DFT results

## electron-induced dipolar dissociation of gaseous HfF3 into F⁻ and HfF2⁺
r2SCAN-D4//ωB97X-D3(BJ) results
remark: not checked against measurements
thermodynamic energy threshold E_thr at 0 K: 11.15 eV

## the gas-phase dissociative electron attachment e⁻ + HfCp2Me2 → HfCpMe2⁻ + Cp
r2SCAN-D4//ωB97X-D3(BJ) results
remark: not checked against measurements
thermodynamic energy threshold E_thr at 0 K: 4.01 eV

## gas-phase DEA reaction GeCl(NH2)3 + e⁻ → Ge(NH2)3 + Cl⁻
ωB97M-V//ωB97X-D3(BJ) results
remark: not checked against measurements
thermodynamic energy threshold E_thr at 0 K: 0.69 eV

## gas-phase dissociative electron attachment e⁻ + MoMeF2 → MoMeF + F⁻
PBE0-D3(BJ)//ωB97X-D3(BJ) results
remark: not checked against measurements
thermodynamic energy threshold E_thr at 0 K: 2.10 eV